Me-amd* + SiH* formation from SiHN(C(CH3)(NCH3))(CH3)* on a (10-11)-oriented Ru surface, Me-amd: N,N'-dimethylacetamidinate by harmonic transition-state theory on rev-vdW-DF2 (remark: this method missed its lab check on barriers) => log10(k1/s⁻¹), forward step, T = 200 °C 9.2, log10(k1/s⁻¹), forward step, T = 300 °C 9.9, log10(k1/s⁻¹), forward step, T = 400 °C 10.3, log10 of the backward rate constant in site⁻¹ s⁻¹ at 300 °C and unit coverages 4.5
surface reaction CH3CH2I_ads → CH2CH2I_ads + H_ads on single-crystal Rh(111) by harmonic transition-state theory on optB88-vdW//rev-vdW-DF2 (remark: the same calculation in rev-vdW-DF2 missed its lab check on barriers; a reactant or product has no intact minimum; further bonds break past the saddle) => log10(k1/s⁻¹), forward step, T = 200 °C 11.7, log10(k1/s⁻¹), forward step, T = 300 °C 11.9, log10(k1/s⁻¹), forward step, T = 400 °C 12.1, log₁₀ of the surface reaction probability per collision from the gas phase at 300 °C 0.0
the reaction CCO* → C2* + O* on Cu(111) by harmonic transition-state theory on optB88-vdW//rev-vdW-DF2 (remark: the same calculation in rev-vdW-DF2 missed its lab check on barriers) => log10(k1/s⁻¹), forward step, T = 200 °C -20.0, log10(k1/s⁻¹), forward step, T = 300 °C -14.4, log10(k1/s⁻¹), forward step, T = 400 °C -10.5, log10 of the backward rate constant in site⁻¹ s⁻¹ at 300 °C and unit coverages -0.2
reaction Ti(N(CH3)2)* + H* → Ti* + HN(CH3)2* on Al-terminated Al3Ti(110) by harmonic transition-state theory on rev-vdW-DF2 (remark: this method missed its lab check on barriers; the program warned about an electronic state; a lower minimum lies just before the saddle) => log10 of the forward reaction rate per site in s⁻¹ at unit coverages and 200 °C -2.4, log10 of the forward reaction rate per site in s⁻¹ at unit coverages and 300 °C 0.3, log10 of the forward reaction rate per site in s⁻¹ at unit coverages and 400 °C 2.2
dissociation of adsorbed CH3C into adsorbed CH2C and H on the Al/Ni-terminated NiAl(110) surface by harmonic transition-state theory on RPBE//rev-vdW-DF2 => log10(k1/s⁻¹), forward step, T = 200 °C 3.1, log10(k1/s⁻¹), forward step, T = 300 °C 4.7, log10(k1/s⁻¹), forward step, T = 400 °C 5.9, log10 of the backward rate constant in site⁻¹ s⁻¹ at 300 °C and unit coverages 7.6
the reaction CH3C(O)2CHC(C)O* → CH3C(O)2CC(C)O* + H* on Mo(110) by harmonic transition-state theory on optB88-vdW//rev-vdW-DF2 (remark: the same calculation in rev-vdW-DF2 missed its lab check on barriers) => log10(k1/s⁻¹), forward step, T = 200 °C -0.1, log10(k1/s⁻¹), forward step, T = 300 °C 2.3, log10(k1/s⁻¹), forward step, T = 400 °C 4.0, log10 of the backward rate constant in site⁻¹ s⁻¹ at 300 °C and unit coverages 3.4
CH3CH2CHC_ad → CH3CHCHC_ad + H_ad on Al-terminated γ-TiAl (110) by harmonic transition-state theory on optB88-vdW//rev-vdW-DF2 (remark: the same calculation in rev-vdW-DF2 missed its lab check on barriers) => log10(k1/s⁻¹), forward step, T = 200 °C 3.6, log10(k1/s⁻¹), forward step, T = 300 °C 5.3, log10(k1/s⁻¹), forward step, T = 400 °C 6.4, log10 of the backward rate constant in site⁻¹ s⁻¹ at 300 °C and unit coverages 3.1
loss of one F atom from adsorbed CF2C(O)CC(CF3)O to the surface, forming CF3C(O)CC(CF)O* and F*, on Al-terminated CuAl2(001) (θ phase) by harmonic transition-state theory on rev-vdW-DF2 (remark: this method missed its lab check on barriers; the surface itself rearranges) => log10(k1/s⁻¹), forward step, T = 200 °C 9.6, log10(k1/s⁻¹), forward step, T = 300 °C 10.2, log10(k1/s⁻¹), forward step, T = 400 °C 10.6, log10 of the backward rate constant in site⁻¹ s⁻¹ at 300 °C and unit coverages -6.0
decomposition Si3H8* → SiH3SiH2SiH2* + H* over Si-terminated PtSi(011), indexed with b < a < c by harmonic transition-state theory on rev-vdW-DF2 (remark: this method missed its lab check on barriers) => log10(k1/s⁻¹), forward step, T = 200 °C 9.2, log10(k1/s⁻¹), forward step, T = 300 °C 9.6, log10(k1/s⁻¹), forward step, T = 400 °C 9.9, log10 of the backward rate constant in site⁻¹ s⁻¹ at 300 °C and unit coverages -1.5, log₁₀ of the surface reaction probability per collision from the gas phase at 300 °C -2.9
surface reaction CH3O_ads → HCHO_ads + H_ads on single-crystal Ir(111) by harmonic transition-state theory on rev-vdW-DF2 (remark: this method missed its lab check on barriers) => log10(k1/s⁻¹), forward step, T = 200 °C 11.0, log10(k1/s⁻¹), forward step, T = 300 °C 11.3, log10(k1/s⁻¹), forward step, T = 400 °C 11.5, log10 of the backward rate constant in site⁻¹ s⁻¹ at 300 °C and unit coverages 7.8
CHCCH* → CHC* + CH* on Si-terminated TaSi2(10-12) by harmonic transition-state theory on optB88-vdW//rev-vdW-DF2 (remark: the same calculation in rev-vdW-DF2 missed its lab check on barriers; the surface itself rearranges) => log10(k1/s⁻¹), forward step, T = 200 °C 1.0, log10(k1/s⁻¹), forward step, T = 300 °C 3.1, log10(k1/s⁻¹), forward step, T = 400 °C 4.6, log10 of the backward rate constant in site⁻¹ s⁻¹ at 300 °C and unit coverages 1.0
decomposition of surface-bound SiH3OC(CH3)(CHC(CH3)(O)) to adsorbed acetylacetonate and adsorbed SiH3 on nickel (111), acac: acetylacetonate by harmonic transition-state theory on optB88-vdW//rev-vdW-DF2 (remark: the same calculation in rev-vdW-DF2 missed its lab check on barriers; a lower, chelated state may have been missed; the path may rise further; it probably has a faster way to split; only an estimate, as no saddle converged) => log10(k1/s⁻¹), forward step, T = 200 °C 10.0, log10(k1/s⁻¹), forward step, T = 300 °C 10.3, log10(k1/s⁻¹), forward step, T = 400 °C 10.6
Al(CH2CHCH2)(C2H5)* dissociation into Al(C2H5)* and CH2CHCH2* on the Al/Ir-terminated IrAl(110) surface by harmonic transition-state theory on r2SCAN+rVV10//rev-vdW-DF2 (remark: the same calculation in rev-vdW-DF2 missed its lab check on barriers) => log10(k1/s⁻¹), forward step, T = 200 °C 10.4, log10(k1/s⁻¹), forward step, T = 300 °C 10.8, log10(k1/s⁻¹), forward step, T = 400 °C 11.2, log10 of the backward rate constant in site⁻¹ s⁻¹ at 300 °C and unit coverages 5.9
dissociation of adsorbed HCHO into adsorbed HCO and H on the Al/Rh-terminated RhAl(110) surface by harmonic transition-state theory on rev-vdW-DF2 (remark: this method missed its lab check on barriers) => log10(k1/s⁻¹), forward step, T = 200 °C 10.0, log10(k1/s⁻¹), forward step, T = 300 °C 10.6, log10(k1/s⁻¹), forward step, T = 400 °C 11.1, log10 of the backward rate constant in site⁻¹ s⁻¹ at 300 °C and unit coverages 7.1, log₁₀ of the surface reaction probability per collision from the gas phase at 300 °C 0.0
splitting of chemisorbed CH3CHCH into adsorbed CH2CHCH and a hydrogen adatom on Si-terminated MoSi2(112) with the tetragonal structure by harmonic transition-state theory on rev-vdW-DF2 (remark: this method missed its lab check on barriers) => log10(k1/s⁻¹), forward step, T = 200 °C 6.0, log10(k1/s⁻¹), forward step, T = 300 °C 7.0, log10(k1/s⁻¹), forward step, T = 400 °C 7.7, log10 of the backward rate constant in site⁻¹ s⁻¹ at 300 °C and unit coverages 4.9
reaction Ti(CH3CH(CH3)O)2(NH)* + H* → Ti(CH3CH(CH3)O)(NH)* + CH3CH(CH3)OH* on N/Ti-terminated TiN(100) by harmonic transition-state theory on rev-vdW-DF2 (remark: this method missed its lab check on barriers; the saddle is only one stage's, and another may be higher; DFT didn't follow the whole path) => log10 of the forward reaction rate per site in s⁻¹ at unit coverages and 200 °C -5.1, log10 of the forward reaction rate per site in s⁻¹ at unit coverages and 300 °C -2.1, log10 of the forward reaction rate per site in s⁻¹ at unit coverages and 400 °C 0.1
elementary step CHCCHCO* + * → CCCHCO* + H* on CoSi2(111) with Si termination by harmonic transition-state theory on optB88-vdW//rev-vdW-DF2 (remark: the same calculation in rev-vdW-DF2 missed its lab check on barriers) => log10(k1/s⁻¹), forward step, T = 200 °C -0.6, log10(k1/s⁻¹), forward step, T = 300 °C 1.9, log10(k1/s⁻¹), forward step, T = 400 °C 3.7, log10 of the backward rate constant in site⁻¹ s⁻¹ at 300 °C and unit coverages 7.0, log₁₀ of the surface reaction probability per collision from the gas phase at 300 °C 0.0
dissociation of adsorbed Al(CH3)BrCl into adsorbed Al(CH3)Cl and Br on the Al/Sc-terminated Al3Sc(111) surface by harmonic transition-state theory on RPBE//rev-vdW-DF2 => log10(k1/s⁻¹), forward step, T = 200 °C 11.1, log10(k1/s⁻¹), forward step, T = 300 °C 11.3, log10(k1/s⁻¹), forward step, T = 400 °C 11.4, log10 of the backward rate constant in site⁻¹ s⁻¹ at 300 °C and unit coverages 9.2, log₁₀ of the surface reaction probability per collision from the gas phase at 300 °C 0.0
surface step RuCl(CO)3(ads) → RuCl(CO)2(ads) + CO(ads) on CsCl-structured RuSi(110) with mixed Ru/Si termination by harmonic transition-state theory on RPBE//rev-vdW-DF2 (remark: the saddle has no imaginary mode on a rigid slab) => log10(k1/s⁻¹), forward step, T = 200 °C 11.4, log10(k1/s⁻¹), forward step, T = 300 °C 11.7, log10(k1/s⁻¹), forward step, T = 400 °C 11.9, log10 of the backward rate constant in site⁻¹ s⁻¹ at 300 °C and unit coverages 5.7
the reaction MoCp2* → Mo(cyclo[CCHCHCHCH])(Cp)* + H* on Si-terminated Mo3Si(110) by harmonic transition-state theory on r2SCAN+rVV10//rev-vdW-DF2 (remark: the same calculation in rev-vdW-DF2 missed its lab check on barriers) => log10(k1/s⁻¹), forward step, T = 200 °C 9.7, log10(k1/s⁻¹), forward step, T = 300 °C 10.4, log10(k1/s⁻¹), forward step, T = 400 °C 10.9, log10 of the backward rate constant in site⁻¹ s⁻¹ at 300 °C and unit coverages 2.6
the reaction CH2NH2* → CHNH2* + H* on Si/Ti-terminated C54-TiSi2(131) (axes a < b < c) by harmonic transition-state theory on optB88-vdW//rev-vdW-DF2 (remark: the same calculation in rev-vdW-DF2 missed its lab check on barriers) => log10(k1/s⁻¹), forward step, T = 200 °C 4.5, log10(k1/s⁻¹), forward step, T = 300 °C 6.0, log10(k1/s⁻¹), forward step, T = 400 °C 7.0, log10 of the backward rate constant in site⁻¹ s⁻¹ at 300 °C and unit coverages 6.2
CH3CNCH2* -> CH3CNCH* + H* on δ-Ni2Si(100) with Ni termination, in the b < a < c setting by harmonic transition-state theory on RPBE//rev-vdW-DF2 => log10(k1/s⁻¹), forward step, T = 200 °C 5.3, log10(k1/s⁻¹), forward step, T = 300 °C 6.7, log10(k1/s⁻¹), forward step, T = 400 °C 7.6, log10 of the backward rate constant in site⁻¹ s⁻¹ at 300 °C and unit coverages 9.0
surface reaction N2H4* + Cl* ⟶ NH2NH* + HCl* on the Hf/N-terminated HfN(100) slab by harmonic transition-state theory on rev-vdW-DF2 (remark: this method missed its lab check on barriers; the program warned about an electronic state; freeing the products takes more than this barrier; probably too high; only an estimate, as no saddle converged; a reactant or product has no intact minimum) => log10 of the forward reaction rate per site in s⁻¹ at unit coverages and 200 °C -2.2, log10 of the forward reaction rate per site in s⁻¹ at unit coverages and 300 °C 0.7, log10 of the forward reaction rate per site in s⁻¹ at unit coverages and 400 °C 2.8
elementary step CH3OH* + * → CH3O* + H* on RuAl(100) with Al termination by harmonic transition-state theory on rev-vdW-DF2 (remark: this method missed its lab check on barriers) => log10(k1/s⁻¹), forward step, T = 200 °C 10.9, log10(k1/s⁻¹), forward step, T = 300 °C 11.2, log10(k1/s⁻¹), forward step, T = 400 °C 11.4, log10 of the backward rate constant in site⁻¹ s⁻¹ at 300 °C and unit coverages 2.3, log₁₀ of the surface reaction probability per collision from the gas phase at 300 °C 0.0